CoSi (P213), interstitial P, P takes a site of Si and pushes that atom out, under 1 bar of P2, if no compound forms by r2SCAN+rVV10 on rescaled r2SCAN geometries (remark: not checked against measurements) -> log10 of the solubility in P atoms per host atom (100 °C) -70.4, log10 of the solubility in P atoms per host atom (400 °C) -41.1, log10 of the solubility in P atoms per host atom (800 °C) -27.5
Al1 C1 Ti2 (#194), P_i, P2 partial pressure of 1 bar, provided no compound precipitates by RPBE on rescaled r2SCAN geometries (remark: not checked against measurements; beyond the dilute limit, so only a formal value) -> log10 of the solubility in P atoms per host atom (100 °C) 6.8, log10 of the solubility in P atoms per host atom (400 °C) 1.6, log10 of the solubility in P atoms per host atom (800 °C) -0.7